DFT results

compound, symmetry, case, method, remark, result
NbRh3Al2, P-3m1, -, r2SCAN meta-GGA, -, atomic volume 14.4 Å3/atom
cerium iron silicide (CeFe9Si4), I4/mcm, (110)-oriented surface, r2SCAN meta-GGA, -, r2SCAN energy change on adsorption of H2O without dissociation -0.79 eV
holmium niobium boride (HoNbB4), P6/mmm, (0001)-oriented surface, RPBE, -, DFT-RPBE adsorption energy E_ads of N -0.27 eV
stannite Cu2CdSiTe4, I-42m, -, "HSE06 with spin-orbit coupling where it matters, averaged at 300 K, over all directions", -, ⟨mh*⟩ (HSE06) 0.40 m_0
lithium manganese titanium oxide (Li4Mn3Ti2O10), P-1, -, r²SCAN+U, -, OER overpotential 0.53 V; Gibbs free energy change for converting adsorbed OH to adsorbed O 1.53 eV; OH adsorption free energy 0.63 eV; absolute difference between 1.6 eV and the free energy change of the OH-to-O step 0.07 eV
CsCl-type TaMo, -, -, r²SCAN+rVV10, -, atomic volume 16.5 Å3/atom
Fe2Co3Ge, P-3m1, -, r2SCAN meta-GGA, -, average formation energy E_f for a vacancy set 1.14 eV
Co-Ga-Sn compound Co4Ga3Sn, R-3m, (11-20)-oriented surface, r2SCAN meta-GGA, -, E_ads of H2O (r2SCAN) -0.40 eV; E_ads of NH3 (r2SCAN) -0.75 eV; H2O adsorption energy minus NH3 adsorption energy with the r2SCAN meta-GGA functional 0.354 eV
microcline KAlSi3O8(-111) surface, -, -, r2SCAN meta-GGA, -, ionisation energy 6.03 eV
YCo(CN)6, P63/mmc, -, r2SCAN meta-GGA, -, magnetic moment per atom 0.00 μ_B/atom
Ac-Ni-In compound AcNiIn, C2/m, "(001)-oriented surface, slab: large", RPBE, -, DFT-RPBE adsorption energy E_ads of H -0.464 eV
Hf7W(P2O7)8, P1, -, r2SCAN meta-GGA, the magnetic order is undecided, largest atomic magnetic moment 0.91 μB; saturation magnetisation μ_0M_s 0.02 T; energy of the lowest non-ferromagnetic order relative to the ferromagnetic state 0.0 meV per magnetic atom
ilmenite-type MgGeO3, R-3, -, G0W0 with the Bethe-Salpeter equation (from r²SCAN), -, lowest G₀W₀-BSE excitation energy at Q = 0 6.74 eV; calculated excitonic binding energy entering the optical bandgap 0.40 eV
A15 V3Pd(210) surface, Pm-3n, -, r2SCAN meta-GGA, -, WF 4.18 eV
K-Rh-Cd compound KRhCd3, Imma, -, r²SCAN+rVV10, -, atomic volume 27.1 Å3/atom
iron cobalt silicide (Fe4CoSi), P4/mmm, (110)-oriented surface, r2SCAN meta-GGA, -, specific surface energy 2.20 J m⁻²
Cu3NbTe2S2, Cmm2, -, "the study of doping limits (r²SCAN, against HSE06's band edges)", -, "n-type Fermi-level pinning position below the conduction band edge 0.26 eV; Fermi-level limit for hole doping, measured upward from the top of the valence band -0.12 eV; larger of the n-type and p-type doping limits 0.26 eV"
holmium rhodium silicide (HoRh4Si2), Pnma, (410)-oriented surface, RPBE, -, DFT-RPBE adsorption energy E_ads of N -0.04 eV
hafnium nitride (Hf2N), P42/mnm, (110)-oriented surface, r²SCAN+rVV10, -, WF 3.66 eV
lanthanum aluminum carbide (La3AlC3), P21/c, -, r2SCAN meta-GGA, -, atomic volume 18.8 Å3/atom
yttrium titanium sulfide (YTi15S32), R-3m, -, r²SCANh, -, atomic volume 20.1 Å3/atom
magnesium manganese fluoride (MgMnF6), R-3, -, r²SCAN+U, the magnetic order is undecided, saturation magnetisation μ_0M_s 0.37 T; energy of the lowest non-ferromagnetic order relative to the ferromagnetic state 0.0 meV per magnetic atom
bismuth scandium oxide (BiScO4), I41md, -, HSE06 hybrid DFT, -, "calculated smallest direct band-gap energy Eg,dir 1.40 eV; calculated band gap including spin-orbit coupling 1.44 eV"
Ga4Te5S, Pmm2, -, r²SCAN+rVV10, -, mass per unit volume 5.26 g/cm3; E_compound − E_competing phases 26 meV atom⁻¹; cohesive energy per atom 3.21 eV/atom